- substitutional fluorine impurity (F_O) in amorphous InGaZnO4 prepared by melt quenching at 270 K/ps, at an O site originally bonded to Zn at 1.89 Å, Zn at 1.95 Å, Zn at 2.10 Å, In at 2.17 Å: DD-PBE0 (remark: a learned potential made the glass; not checked against measurements; one site in one model) energy of reaction of ½F2 with the oxygen vacancy of charge 0 to give a filled site of charge +1 (Fermi level at the bottom of the conduction band, negative if energetically favourable) -3.46 eV, energy of reaction of ½F2 with the oxygen vacancy of charge +2 to give a filled site of charge +1 (Fermi level at the bottom of the conduction band, negative if energetically favourable) -4.84 eV